HSE06+D3(BJ) predicts that monoclinic ordered In0.5Ga0.5Te0.25Se0.5S0.25 in Pm (remark: doubtful: it includes the strain energy of another functional's geometry) has an energy of mixing from In4TeSe2S and Ga4TeSe2S in the Pm structure of 20.04 meV/atom.
HSE06+D3 gives monoclinic W3S5Te in Cm a mean distance from S to its 3 nearest neighbours of 2.394 Å.
rMS-RPBEl gives the (010) surface of Ga3Al2NP4 in Cm (5.6 Å film) an ionization potential of 5.5 eV.
PET-OMat-S (machine-learned potential) predicts that monoclinic Ta2WMo8 in C2/m has a bulk modulus of 245 GPa.
r2SCAN predicts that neutral hydrogen at an interstitial site in orthorhombic Mg5Sc6Al in Cmmm (36-atom host supercell) has a density of states within about 0.4 eV of the Fermi level of 0.839 states/eV per atom.
WC gives a neutral H interstitial in Mg7In2 in P-31m (27-atom cell, In-rich) (remark: doubtful: it includes the strain energy of another functional's geometry) a formation energy of -0.1 eV.
PBEsol gives rhenium replacing tungsten in tetragonal W4Mo5 in I4/mmm (1 of 12 replaced) a density of states within about 0.4 eV of the Fermi level of 0.612 states/eV per atom.
r²SCAN+rVV10 gives Ti3Co3RuAl in C2221 (remark: doubtful: it includes the strain energy of another functional's geometry) an energy of mixing from Ti3Ru4Al and Ti3Co4Al in the I4/mmm structure of 18.09 meV/atom.
HSE06 gives a film with its surfaces parallel to the (11-20) planes of LaY4Al2 (around 8 Å in thickness, indices relative to the ordered structure's axes) a calculated band gap of 0.0 eV.
HSE06 predicts that orthorhombic ordered Cs2PbCl2I1.5Br0.5 in Amm2 has a mean distance from I to its nearest neighbour of 3.232 Å.
PBEsol gives orthorhombic Co6HfZrTiSi6 in Fmm2 a volume of 13 Å³ per atom.
r2SCAN predicts that a neutral iridium vacancy in rhombohedral Mo3IrPtAl3 in R3 (32-atom host supercell) has a mean outward shift of the defect site's first shell of neighbours of 0.031 Å and a largest shift of a host atom of 0.346 Å.